Simulation summary

compound, symmetry, functional, average volume per atom [Å³/atom]
KReF₆, "R3̄m, no. 166", GGA-PBEsol, 15.5